Calculated properties

1. B2 Co1 Fe2 Mn1 (#35): DFT-PBEsol formation energy -0.37 eV per atom